Computed values

- cubic quadruple perovskite LaMn7O12, neutral Mn monovacancy (V_Mn) (4-fold site), 40-atom cell, from the pure elements: r²SCAN+rVV10 (remark: doubtful: it includes the strain energy of another functional's geometry) formation energy E_f 4.50 eV
- Zr10Mo10B2C13 [P1], far pair: PBEsol (remark: doubtful: the cells may differ in a second way, such as a distortion that only some of them made, so their differences needn't come from the stated change) E(pair) − E(isolated defects) 0.286 eV
- MnNi4Ge, (100) slab, about 11 Å thick (on the ordered crystal's own axes), with Fe for the outermost Ni: HSE06 (remark: doubtful) workfunction 3.76 eV
- (100) ordered AgTe0.5S0.5 surface [Cmc2_1, no. 36], 11.1 Å film: HSE06 ionisation energy 5.30 eV
- InGa5Al2As8 [R3m], Pb substituting for Al (site 1 of 2), 1 in 6: r2SCAN lattice parameter along the a axis 4.075 angstrom, c-axis length 79.87 angstrom, mean dopant-site bond length (CN = 4) 2.756 angstrom, volumetric strain based on volume per atom 1.943 %
- TiTa4Mo5 [P4/mmm], (110) surface, 4.5 Å film: PET-OMAD-S (machine-learned potential) specific surface energy 2.72 J/m^2
- (110) Ti3Mo2Co surface [P4/mmm, no. 123], 8.7 Å film: r2SCAN (remark: doubtful) specific surface energy 2.35 J/m^2
- TaB2 [I4_1/amd, no. 141]: BEEF-vdW DOS within ~0.2 eV of EF 0.304 states/eV per atom